Calculated properties

We ran r2SCAN+rVV10 on a T-phase (P42/nmc) HfO2 (100) film with 8 layers of metal ions and vacuum on both sides (indexing cell 3.6 Å × 3.6 Å × 5.2 Å, NH3 uptake of 3 per 37 Å² per side) (remark: not checked against measurements; some molecules are loosely bound and turn easily; sensitive to the arrangement of H) and found that its average Bader charge of O bonded to 3 cations at the surface with the lower vacuum level is -1.31 e, its mean d(cation–OH) for OH bonded to 2 cations on the face with lower E_vac is 2.23 Å and its mean q_Bader of OH bound to 2 cations (face with lower E_vac) is -0.71 e.